r²SCAN run on Al₃CoNiPt (C2/m), Au_Pt, on 1 of 4 sublattice sites finished: DOS within ~0.4 eV of EF = 0.329 states/eV per atom, spin polarization around the Fermi energy = -28.96 %, largest atomic spin magnetic moment = 1.328 Bohr magnetons
PBE run on NbSe₇Ta₂TeV, 2D form finished: DOS within ~0.4 eV of EF = 0.515 states/eV per atom, spin polarization around the Fermi energy = 9.76 %, largest atomic spin magnetic moment = 1.306 Bohr magnetons
LDA run on C14 Os₂Zr finished: DOS within ~0.4 eV of EF = 0.908 states/eV per atom
RPBE run on CHf₆N₃ (Pm) finished: DOS within ~0.4 eV of EF = 0.430 states/eV per atom
rVV10 run on TaWMo2S8 (Pmm2) finished: DOS within ~0.4 eV of EF = 0.290 states/eV per atom
PBEsol run on α-MnTe (P6₃/mmc), (112̄0) slab, 8.4 Å slab (remark: not the ground state) finished: DOS within ~0.4 eV of EF = 0.747 states/eV per atom, spin polarization around the Fermi energy = 8.09 %, largest atomic spin magnetic moment = 3.882 Bohr magnetons
r²SCAN run on IrRu (R3̄m), In_Ir, on 1 of 16 sublattice sites finished: DOS within ~0.4 eV of EF = 0.925 states/eV per atom
r²SCAN run on Hf4CN3 (I4/mmm) finished: DOS within ~0.4 eV of EF = 0.237 states/eV per atom
LDA run on SrPbNb2O6 (Fm-3m) finished: DOS within ~0.4 eV of EF = 0.312 states/eV per atom
LDA run on Ga₂La (P6/mmm), neutral Oᵢ, 24-site supercell finished: DOS within ~0.4 eV of EF = 0.447 states/eV per atom
PBEsol run on Al₆CuRu₅ (Cmmm), neutral V_Ru (site 1 of 3), 24-site supercell finished: DOS within ~0.4 eV of EF = 0.500 states/eV per atom
WC run on CsKNa2 (P4/mmm) finished: DOS within ~0.4 eV of EF = 0.680 states/eV per atom
PBE+D3(BJ) run on ordered ReS₁.₅Se₀.₅ (Pm), Cl_Se, on 1 of 4 sublattice sites finished: DOS within ~0.4 eV of EF = 0.332 states/eV per atom
r²SCAN run on TiNbRu4Al2 (R-3m), Zn substituting for Al, 1 in 8 (remark: doubtful) finished: DOS within ~0.4 eV of EF = 0.522 states/eV per atom
rSCAN run on FePtNi4 (P3m1) finished: DOS within ~0.4 eV of EF = 1.095 states/eV per atom, spin polarization around the Fermi energy = -71.82 %, largest atomic spin magnetic moment = 2.881 Bohr magnetons
r²SCAN run on A15 Nb₃Pb (Pm3̄n) (remark: doubtful) finished: DOS within ~0.4 eV of EF = 0.961 states/eV per atom
PBE run on CuNi3Al4 (Im-3m) finished: DOS within ~0.4 eV of EF = 0.334 states/eV per atom, modulus of rigidity (Hill average) = 69.31 GPa, polycrystalline Young's modulus (Hill) = 180.2 GPa, excess enthalpy over a mechanical mixture of Pm3̄m NiAl and Pm3̄m CuAl = -21.39 meV per atom
LDA run on PbSe₃Sn, 2D form finished: DOS within ~0.4 eV of EF = 0.361 states/eV per atom
r²SCAN run on Si₂TiV (Pmmm), W_V, 12.5% W doping finished: DOS within ~0.4 eV of EF = 0.616 states/eV per atom
PBEsol run on Nb₂Si₆V (C222), neutral Nb_V, 36-site supercell finished: DOS within ~0.4 eV of EF = 0.358 states/eV per atom
PBEsol run on HfNbSSeTe₂, Cl_Se in a sheet, on 1 of 6 sublattice sites finished: DOS within ~0.4 eV of EF = 0.401 states/eV per atom
optB88-vdW run on ordered WGe₀.₇₅Si₁.₂₅ (Amm2), Al_Ge (site 2 of 3), on 1 of 6 sublattice sites finished: DOS within ~0.4 eV of EF = 0.209 states/eV per atom
r²SCAN run on WC-type NNb, neutral V_N, 36-site supercell finished: DOS within ~0.4 eV of EF = 0.182 states/eV per atom
LDA run on AgCs₂F₆Ti (Fm3̄m) (remark: doubtful) finished: DOS within ~0.4 eV of EF = 0.449 states/eV per atom, spin polarization around the Fermi energy = 82.42 %